r2SCAN+rVV10 predicts that RhSiSe3Cl in P21/m has a magnetic moment of 0.00 μ_B/atom.
r²SCAN gives SnTi₂Zn₃ in Pmmm, #47 a formation energy per atom of -0.25 eV atom⁻¹.
r²SCAN gives Al₈Cr₂Fe₂Y in Fmmm, #69 a bulk modulus K of 104 GPa.
r²SCAN predicts that Ti3S in Cmcm has a magnetic moment of 0.00 μ_B/atom.